| Crystal | Case | Functional | Remark | Energy of the final state relative to the neutral passivated site alone and a hole at the valence edge of Si0.75Ge0.25 [eV] |
|---|---|---|---|---|
| dangling bond on a Si atom with two Si-Ge bonds and one Si-Si bond near the interface of a HfO₂/SiO₂ gate stack on Si₀.₇₅Ge₀.₂₅(001) pseudomorphically strained to Si | 0.6 Å into the Si0.75Ge0.25 from interface 4, the lower (001) face of Si0.75Ge0.25 against SiO2, total charge +1, reaction: Si-H → bare Si + H on a nearby anion | r²SCAN | one path at one site in one model; the products have a lower arrangement; the same calculation in HSE06 missed its lab check | 1.86 |